First-principles data

Within DFT-LDA, NbS$_{2}$Se$_{4}$Ti$_{2}$ in P3m1, no. 156 is found to have a density of states within about 0.2 eV of the Fermi level of 0.518 states/eV per atom.
Within DFT-LDA, rhombohedral AlBiO$_{3}$ (+1.2% uniaxial strain along [11-20]) is found to have a theoretical smallest direct gap of 2.934 eV.
Within GGA-PBEsol, GeHKO$_{2}$ in Cmcm, no. 63 is found to have a volume of 16.7 Å³ per atom.
Within r²SCAN, MnNa$_{3}$O$_{6}$V$_{2}$ in P-1, no. 2 is found to have a net moment of 0.00 μB per atom.
Within HSE, URuGa5 in P4/mmm (remark: not the ground state) is found to have a net moment of 0.32 μB per atom.
Within BEEF-vdW, double perovskite strontium aluminum niobate (+2.25% biaxial strain in the (111) plane) is found to have a theoretical band gap of 2.99 eV.
Au$_{2}$FeIn in Pmmm, no. 47 was studied in PBEsol+SOC, where its density of states within about 0.4 eV of the Fermi level equals 0.725 states/eV per atom, its largest spin moment on one atom equals 2.594 μB and its largest orbital moment on one atom, in size equals 0.048 μB.
Within DFT-LDA, ScAsO3 in R3m is found to have a static permittivity of 9.7.
Within HSE06@PBE, Rb$_{4}$SiO$_{4}$ (rubidium orthosilicate) in P-1, no. 2 (-3% uniaxial strain along [100]) is found to have a theoretical smallest direct gap of 4.480 eV.
CCl$_{3}$F$_{3}$Si in C2/m, no. 12 (+2.4% uniaxial strain along [100]) was studied in r2SCAN+D3(BJ)-ATM (remark: doubtful), where its hole mass (harmonic mean over directions) equals 2.869 m_e.
Within GGA-PBEsol, CSbTi$_{2}$ in P6$_{3}$/mmc, no. 194 is found to have a lowest optical phonon at the zone centre (negative if imaginary) of 80.18 cm⁻¹.
La2Bi4O8BrCl in I4/mmm was studied in GGA-PBEsol, where its bulk modulus equals 69 GPa.